- the reaction 7/3 AlH3(N(CH3)3)(g) + 1/4 [CuCl]4(g) → CuAl2(s) + 1/3 AlCl3(g) + 7/3 N(CH3)3(g) + 7/2 H2(g): optB88-vdW//rev-vdW-DF2 (remark: this method missed its lab check, putting depositions too far uphill) electronic energy change of the reaction, ΔE -1.14 eV, reaction free energy ΔG(T = 200 °C, pi = 1 bar for each gas) -3.26 eV, reaction free energy ΔG(T = 300 °C, pi = 1 bar for each gas) -3.66 eV, reaction free energy ΔG(T = 400 °C, pi = 1 bar for each gas) -4.08 eV
- gaseous SiH(NH2)2⁺, singlet, cation of: diamidohydridosilicon: ωB97X-D3(BJ) zero point energy (ZPE) 1.699 eV, harmonic frequency of the softest vibrational mode 274 cm⁻¹, highest harmonic frequency 3666 cm⁻¹
- Ta((CH3)3CN)(N(CH3)2)N adsorbed on N-terminated ε-TaN(10-11): rev-vdW-DF2 minimum bond length from adsorbed-species tantalum to surface nitrogen 2.18 angstrom, shortest bond between an Ta atom of the adsorbate and an Ta atom of the surface 2.79 angstrom, minimum bond length from adsorbed-species carbon to surface tantalum 2.76 angstrom, minimum bond length from adsorbed-species hydrogen to surface tantalum 2.19 angstrom, minimum bond length from adsorbed-species nitrogen to surface tantalum 2.06 angstrom, max. C-C bond length (adsorbate) 1.55 angstrom
- bimolecular gas-phase exchange WF6 + AlH(CH3)2 → WHF5 + Al(CH3)2F: transition-state theory with Eckart tunneling on CCSD(T)//ωB97X-D3(BJ) (remark: not checked against measurements; overstated, as the saddle lies below the reactants; its basis overbinds saddles with such heavy atoms, so the barrier is probably too low) decadic logarithm of the reaction rate constant in cm³ per molecule per second at 100 °C in the high-pressure limit -14.5, decadic logarithm of the reaction rate constant in cm³ per molecule per second at 200 °C in the high-pressure limit -14.4, decadic logarithm of the reaction rate constant in cm³ per molecule per second at 300 °C in the high-pressure limit -14.3, decadic logarithm of the reaction rate constant in cm³ per molecule per second at 400 °C in the high-pressure limit -14.2
- hexagonal lanthanum oxide, complex formed by N replacing O and a La monovacancy (N_O–V_La), +2 charge state, on the oxygen site with 4 lanthanum neighbors between 2.37 and 2.45 Å: r²SCAN Bader charge of one La atom 4.0 Å from the defect center 2.07 e, Bader charge of one O atom 4.0 Å from the defect center -1.40 e, Bader charge of one O atom 4.1 Å from the defect center -1.37 e, Bader charge of one O atom 4.4 Å from the defect center -1.43 e, Bader charge of one La atom 4.5 Å from the defect center 2.12 e, Bader charge of one La atom 4.7 Å from the defect center 2.10 e
- oxygen-deficient Mg-doped rutile TiO2 (1 Ti-site Mg and 1 O vacancy in 8 f.u.), most stable candidate in the search, 0% biaxially strained (001) layer with Cm symmetry, rutile prototype axes with b ≥ a: LDA (remark: the same calculation in r2SCAN+rVV10 missed its lab check; the cell is polar, so this may be a frozen ferroelectric's response; r2SCAN+rVV10 missed a lab check of how strain shifts anatase's soft mode; undoped rutile TiO2 comes out much too soft) frequency of the a-polarised soft phonon 91 cm⁻¹, wavenumber of the soft transverse optical phonon polarised along b 91 cm⁻¹, c-axis soft-mode frequency 120 cm⁻¹, relative weight of the soft mode in the phonon part of the permittivity (E ∥ a) 0.12, soft-mode fraction of the ionic dielectric constant along b 0.12, ratio of the soft-mode dielectric strength to the ionic permittivity along c 0.11
- gaseous W(OH)Cl4: ωB97M-V//ωB97X-D3(BJ) multiplicity of the electronic ground state 2
- pair of neutral Al and Nb atoms in vacuum, lowest-energy state found, classical scattering from the repulsive branch, as a function of c.m. collision energy: scalar-relativistic MP2 (remark: not checked against measurements; less sure, as one determinant describes the pair poorly) momentum-transport cross section for collisions at 100 eV 3.77 Å², momentum-transport cross section for collisions at 300 eV 2.18 Å², momentum-transport cross section for collisions at 1000 eV 1.04 Å², momentum-transport cross section for collisions at 3000 eV 0.494 Å²
- reactant complex of the gas-phase protolysis Pt(CH3)2(cod) + HCOOH → Pt(HCOO)(CH3)(cod) + CH4, singlet; cod: 1,5-cyclooctadiene: PW6B95-D3(BJ)//ωB97X-D3(BJ) (remark: not checked against measurements; a run didn't converge) enthalpy at 298 K with respect to the infinitely separated reactants -33.6 kJ/mol
- the aqueous cleavage of the Si-Si bond of Si(OH)3-SiH3 (a cluster model of silicon) by water (helped by HF), 3 further explicit waters, etchant at 1 mol/L, associative path: ωB97M-V/SMD//B3LYP-D4 (remark: this method missed its lab check) largest free energy barrier at 25 °C measured from the reactants or any preceding minimum 105.4 kJ/mol, log10 k (Eyring, per bond, k in s⁻¹, 25 °C, 1 M etchant) -5.7, decimal logarithm of the second-order Eyring rate coefficient per bond in dm³ mol⁻¹ s⁻¹ at 25 °C and infinite dilution -5.7
- aqueous cleavage of the Ge-Si bond of Ge(OSiH3)(SiH3)2-SiH3 (a cluster model of SiGe under its native oxide) by F⁻, 1 M etchant, 3 more waters treated explicitly, associative channel: r2SCAN-D4/SMD//B3LYP-D4 (remark: this method missed its lab check; in ωB97M-V/SMD it lies below a neighboring minimum, so is no barrier from that side) Gibbs energy of the second transition state relative to the separated reactants (Ge-O forms and Ge-Si breaks, 25 °C) 134.9 kJ/mol
- freestanding (-101)-oriented monoclinic ZrO2 (P21/c) thin film with a thickness of 8 cation layers, 3 NH3 adsorbed on each surface per 35 Å² cell: one-shot HSE06 on r2SCAN+rVV10 orbitals and geometries (remark: not checked against measurements; some molecules are loosely bound and turn easily; sensitive to the arrangement of H; the k-mesh can miss a band edge) electron affinity Eea of the termination with the higher vacuum energy, using the bulk conduction band edge 0.28 eV, electron affinity (EA) based on the bulk conduction band edge, on the side where the vacuum level is lower -0.20 eV
- Si(100)-(2×1), with one H on each dimer atom, etch step (*Si)2(*SiH)SiF + HF(g) + NH3(g) → (*Si)(*SiH)SiF2 + *SiH + NH3(g) (HF breaking the Si-Si back bond, with NH3 as the proton's relay), 1.18 nm² cell: r2SCAN+rVV10 equilibrium length of the newly formed Si-F bond in the optimized product structure 1.60 angstrom, equilibrium length of the newly formed Si-H bond in the optimized product structure 1.49 angstrom
- copper (Cu) (Fm-3m, no. 225), pair of oxygen interstitials, supercell of 108 sites, pair distance 3.73 Å, 1 shared host neighbour, each O with 6 neighbouring Cu: RPBE on rescaled r2SCAN geometries (remark: not checked against measurements) E_bind (> 0 attractive, < 0 repulsive) -0.065 eV
- indium zinc oxide (amorphous, 1 In per 2 Zn), Zn atom (neighbours O at 1.85, 1.88 and 1.95 Å; nearest metal Zn at 2.90 Å; 2.43 Å from the defect) at an O vacancy (charge +2; the missing O was bonded to 2 In and 2 Zn; nearest metals In at 2.2 Å, Zn at 2.3 Å, Zn at 2.4 Å, In at 2.6 Å and Zn at 3.4 Å): LAK ΔSCF on r2SCAN geometries (remark: not checked against measurements; a learned potential made the glass; includes a lasting rearrangement of the glass; without the cell's charged background, about 0.2 eV higher per unit of positive charge) Zn 2p binding energy relative to the average for zinc in the defect-free film 1.09 eV
- clean Cr2O3(01-12), reaction Cr* + CH3SH(g) → Cr(SCH3)* + H* (on O) at a top Cr atom (originally bonded to 5 O), 1.32 nm² surface cell: ωB97M-V//r2SCAN+rVV10 (remark: not checked against measurements) ligand uptake energy (negative = exothermic) -1.57 eV
- N-substituted o-ZrO2 (Pca2₁, polar) with N on 3.12% of anion sites and compensating vacancies on 1.56% of O sites, (111) film under -2% biaxial epitaxial strain, Zr32O61N2 cell: r2SCAN+rVV10 average dynamical charge of Zr, Born (transverse) 5.34 e, average dynamical charge of O, Born (transverse) -2.69 e, average dynamical charge of N, Born (transverse) -3.22 e
- amorphous Ta2O5 with 4.7 OH per nm², reaction [C6H5N]H* + Hf(NMe2)4 → [C6H5N]Hf(NMe2)3* + HNMe2 (Hf(NMe2)4 = tetrakis(dimethylamido)hafnium) at a full inhibitor layer of aniline (bound by aniline + OH* → C6H6N* + H2O; 3.9 per nm²), less one molecule per cell,, 1.27 nm² cell, gas at 10 Pa: transition-state theory on ωB97M-V//r2SCAN+rVV10 (remark: not checked against measurements; from a constrained structure, not a true saddle; one patch of a glass that a learned potential made; the slab has a lower form; the true top may be higher; with estimated vibrations) log10 of the net rate per site in s⁻¹ at 150 °C, for this reaction in the absence of competing ones -5.7, log10 of the net rate per site in s⁻¹ at 250 °C, for this reaction in the absence of competing ones -5.9, log10 of the net rate per site in s⁻¹ at 350 °C, for this reaction in the absence of competing ones -6.1
- aqueous-phase [Ta(C2F3O2)(OH)4(H2O)], distorted octahedral, singlet, ligand bound by 1 carboxyl O; ligand, in any protonation state: trifluoroacetate: B3LYP-D4/C-PCM with no outer waters highest harmonic frequency 3828 cm⁻¹
- nickel disilicide (NiSi2) (Fm-3m, no. 225), randomly distributed substitutional P on Si sites, c = 12.1/100 per lattice site, or 18% relative to Si sites only, static ions, directional average: r2SCAN + Kubo-Greenwood on PBEsol geometries (remark: not checked against measurements) residual electrical resistivity 45.3 uOhm cm, ρ_res/c (c = defect concentration) 3.8 μΩ cm per % of sites
- wurtzite aluminum nitride (P63mc, no. 186), complex formed by a N monovacancy and a H interstitial (V_N–H_i), Cs geometry, charge q = 0: RPBE at r2SCAN's lattice mean separation of the defect's hydrogen atom from 2 neighbouring aluminum atoms 1.640 angstrom
- gas-phase dissociation BMe3(OH2) → BMe3 + H2O: CCSD(T)//ωB97X-D3(BJ) (remark: not checked against measurements) 0 K bond dissociation energy 0.05 eV
- half-Heusler MgPdSb: r2SCAN + Boltzmann transport with electron-phonon scattering (remark: this method missed its lab check on Hall coefficients for a constant mean free path) weak-field ordinary Hall coefficient at 295 K 2.04 ×10⁻¹⁰ m³/C, phonon-limited Hall mobility μH at 295 K 20 cm²/(V s)
- amorphous oxide with a metal composition of In:Ga:Zn = 4:1:1, O atom (bonded to 2 In and 1 Ga; 2.92 Å from the defect) at interstitial H (charge -1; as a hydroxyl; nearest metals Zn at 2.3 Å, Ga at 2.5 Å, In at 2.5 Å, Zn at 2.7 Å and Ga at 2.8 Å): r²SCAN (remark: not checked against measurements; a learned potential made the glass; it may ionize in a larger cell; metals trap two of the electrons, and in HSE06 such forms are almost never as stable as charge +1; without the cell's charged background, about 0.2 eV higher per unit of positive charge; with the core hole its sign may differ) O 1s BE shift (initial state only) vs. mean O BE of the defect-free film -0.19 eV, O 1s binding energy shift in the initial-state approximation, relative to the same atom without the defect -0.04 eV